Ru(acac)3(ads) → Ru(CH₃C(O)CHC(CH₂)O)(acac)2(ads) + H(ads) on acac-precovered Ru(10-15) (1.2 acac/nm²), 1.69 nm² cell, acac: acetylacetonate / harmonic transition-state theory on r2SCAN+rVV10//rev-vdW-DF2 (remark: the same calculation in rev-vdW-DF2 missed its lab check on clean surfaces' barriers; may be too fast, as any rise to the separated fragments isn't counted) / log10 of the forward rate constant in s⁻¹ (200 °C) 10.9 / log10 of the forward rate constant in s⁻¹ (300 °C) 11.2 / log10 of the forward rate constant in s⁻¹ (400 °C) 11.4 / log10 of the reaction probability per collision from the gas (300 °C, if the layer doesn't block it) 0.0
reaction Ir(C2H4)2(acac)* + O* → Ir(CH3C(O)CC(CH3)O)(C2H4)2* + OH* on Ir(211) precovered with 7.7 O per nm², 1.82 nm² cell, acac: acetylacetonate / harmonic transition-state theory on r2SCAN+rVV10//rev-vdW-DF2 (remark: the same calculation in rev-vdW-DF2 missed its lab check on clean surfaces' barriers; the barrier may be too high, as the path starts above the reactants' lowest state; may be too fast, as any rise to the separated fragments isn't counted) / log10 of the forward rate constant in s⁻¹ (200 °C, per site at unit coverages) -10.5 / log10 of the forward rate constant in s⁻¹ (300 °C, per site at unit coverages) -6.5 / log10 of the forward rate constant in s⁻¹ (400 °C, per site at unit coverages) -3.7